DFT results

a 4-atom Ni cluster on bare Si(100), with buckled dimers (p(2×2)) (lowest flat-lying form) was studied in r2SCAN+rVV10 (remark: an atom lies within the surface; the lowest form lies wholly beneath the top layer; the flat form may be barely stable, or a saddle; the flat form isn't level), where its smallest Ni-Ni separation within the cluster equals 2.48 Å, its d_min(Si_surf) equals 2.24 Å, its Q_Bader of the cluster equals -1.58 e, its net spin magnetization of the cluster by Hirshfeld partitioning equals 0.0 Bohr magnetons and its metal–support adhesion energy of the whole cluster, with the free cluster held in its adsorbed shape (positive if bound) equals 14.77 eV.